Simulation summary

DFT (PBEsol) gives the band of the Si-O stretch of OH bonded to Si (mixed with the bend of OH bonded to Si; motion of the slab's own bonds; the highest in wavenumber of 3 such; one mode per cell) at the reacting site before the step O-H* + O-SiMe2(NMe2)* → (O)2SiMe2* + HNMe2 (earlier: SiMe2(NMe2)2 binds at O-H and loses NMe2 as HNMe2) on amorphous SiO2 with 4.1 OH per nm² (1.5 nm² cell) (remark: one small patch, and a learned potential made the glass) a d_avg of the bonds involved in the stretching mode of 1.609 Å.